| Formula | Space group | System | Functional | Result |
|---|---|---|---|---|
| TaNbV2O10 | P4 | sheared by +1.12% between the [100] and [001] axes | PET-OMAD-S (machine-learned potential) | energy relative to the unstrained cell 0.173 meV/atom; shear stress 0.387 GPa |
| FeCoB2 | Amm2 | -1% [100] uniaxial strain | SevenNet-0 (machine-learned potential) | energy relative to the unstrained cell 0.417 meV/atom; uniaxial stress, positive in tension -1.640 GPa |
| MnCoNi6 | P4/mmm | - | DFT-PBEsol | bulk modulus 214 GPa |
| GeSc2Se2Te2 | I-4m2 | -2.4% biaxial strain in the (001) plane | WC | energy relative to the unstrained cell 16.34 meV/atom; mean in-plane stress, positive in tension -4.419 GPa |
| 8H-SiC | - | -0.75% [11-20] uniaxial strain | Tersoff (force field) | energy relative to the unstrained cell 0.818 meV/atom; uniaxial stress, positive in tension -3.378 GPa |
| GaB2N2P | P3m1 | - | DFT-PBE | volume 10 Å³/atom |
| In3GaSe4 | P3m1 | - | MACE-MPA-0+D3(BJ) (machine-learned potential) | elastic constant C44 8.87 GPa; Poisson's ratio (Hill average) 0.283 |
| ScLuAlInO6 | R3 | - | SevenNet-0 (machine-learned potential) | volume 13 Å³/atom |